bare W(110) slab, reaction Hf(NMe2)4 → Hf(NMe2)3* + NMe2* (Hf(NMe2)4 = tetrakis(dimethylamido)hafnium) at a full inhibitor layer of (dimethylamino)dimethyl(3,3,3-trifluoropropyl)silane (bound by SiMe2(C2H4CF3)(NMe2) → SiC6H13NF3* + CH3*; 1.3 per nm²), 1.48 nm² supercell; r2SCAN+rVV10 (remark: an unconfirmed saddle; the inhibitors move aside, over an unknown barrier); Bader charge on the reacting W atom in the transition state: 0.32 e; Bader charge on the reacting Hf atom in the transition state: 2.24 e; Bader charge on the reacting N atom in the transition state: -1.23 e
amorphous WO3 with 4.1 OH per nm² (a model of tungsten's native oxide), reaction C4H10O3P* + H* → BuPO3H2 at a full inhibitor layer of butylphosphonic acid (bound by BuPO3H2 + OH* → PC4H10O3* + H2O; 1.4 per nm²), 1.46 nm² cell; r2SCAN+rVV10 (remark: one patch of a glass that a learned potential made; the reference surface relaxed to a lower form); Bader charge on the reacting W atom in the transition state: 3.18 e; Bader charge on the reacting H atom in the transition state: 0.67 e